Calculated properties

- non-crystalline InGaZnO4 formed by cooling at 3 kelvin per picosecond, In atom (with a share of the trapped electrons; neighbours O at 2.13, 2.15, 2.18 and 2.53 Å; nearest metal In at 2.82 Å; 3.31 Å from the defect) at interstitial H (charge -1; as a hydroxyl; nearest metals In at 2.3 Å, Ga at 2.5 Å, In at 2.5 Å, Ga at 2.8 Å and Zn at 3.0 Å): LAK on r²SCAN geometries (remark: such values missed their lab check, which had only other elements; a learned potential made the glass; metals trap two of the electrons, and in HSE06 such forms are almost never as stable as charge +1) quadrupole coupling constant C_Q of ¹¹⁵In 379 MHz, asymmetry parameter of the nuclear quadrupole interaction 0.43